Computed values

When Ba2CaZn2 (0 0 1) [I4/mmm] is calculated with r²SCAN (remark: on (001), next to Ba, Ca and Zn), the r2SCAN activation energy for dissociation of adsorbed N2 is 0.47 eV, the energy of the N2 dissociation transition state with the r2SCAN functional is -0.44 eV and the DFT-r2SCAN energy of side-by-side N2 dissociation products is -1.90 eV.